When the etch reaction LaCl3(s) + TMEDA(g) → LaCl3(TMEDA)(g) (TMEDA = tetramethylethylenediamine) of bulk LaCl3 crystal (space group P63/m) is calculated with HSE06-D3(BJ)//r²SCAN+rVV10 (remark: only r2SCAN+rVV10 has a lab check's verdict), the overall reaction energy per removed atom is 1.43 eV.
We ran rev-vdW-DF2//r²SCAN+rVV10 on the reaction La* + 3 F* + 3 C2H6(g) → La vacancy + La(C2H5)3(g) + 3 HF(g) at a top La atom (originally bonded to 9 F) on LaF3(0001) facet (in-plane supercell area: 1.33 nm2) (remark: r2SCAN+rVV10 missed its lab check on which materials etch) and found that its overall reaction energy per removed atom is 13.58 eV.
When the reaction Hf* + 4 F* + 3 HCOOH(g) → Hf vacancy + HfF(HCOO)3(g) + 3 HF(g) at a top Hf atom (originally bonded to 5 F and 1 O) on a-HfO2 with 6.7 F/nm² (in-plane supercell area: 1.19 nm2) is calculated with ωB97M-V//r²SCAN+rVV10 (remark: r2SCAN+rVV10 missed its lab check on which materials etch; one patch of a glass that a learned potential made; the surface is metastable, as it has a lower form), the overall reaction energy per removed atom is 4.78 eV.
We ran RPBE//r²SCAN+rVV10 on the reaction Sn* + 4 F* + 4 Hhfac(g) → Sn vacancy + Sn(hfac)4(g) + 4 HF(g) at a top Sn atom (originally bonded to 6 F) on SnF4(001) facet (in-plane supercell area: 1.65 nm2) (remark: r2SCAN+rVV10 missed its lab check on which materials etch) and found that its overall reaction energy per removed atom is 3.04 eV.
We ran r²SCAN+rVV10 on the etch reaction NiCl2(s) + CO(g) → NiCl2(CO)(g) of bulk NiCl2 crystal (space group R-3m) (remark: another spin state is close in energy) and found that its overall reaction energy per removed atom is 1.73 eV.
When the reaction Hf* + 4 F* + 3 H(Me2amd)(g) → Hf vacancy + HfF(Me2amd)3(g) + 3 HF(g) (Me2amd = N,N'-dimethylacetamidinate) at a top Hf atom (originally bonded to 6 F) on HfF4(100) facet (in-plane supercell area: 1.52 nm2) is calculated with ωB97M-V//r²SCAN+rVV10 (remark: r2SCAN+rVV10 missed its lab check on which materials etch), the overall reaction energy per removed atom is 4.77 eV.
We ran r²SCAN+rVV10 on the reaction Mg* + 2 F* + 2 CO(g) → Mg vacancy + MgF2(CO)2(g) at a top Mg atom (originally bonded to 5 F) on MgF2(110) facet (in-plane supercell area: 1.58 nm2) (remark: not checked against measurements) and found that its overall reaction energy per removed atom is 5.29 eV.
We ran HSE06-D3(BJ)//r²SCAN+rVV10 on the reaction Ga* + 3 F* + 3 Hhfac(g) → Ga(hfac)3(g) + 3 HF(g) at the added Ga atom (originally bonded to 6 F) on GaF3(01-12) with one added GaF3 unit (2.01 nm² cell) (remark: r2SCAN+rVV10 missed its lab check on which materials etch) and found that its overall reaction energy per removed atom is 1.06 eV.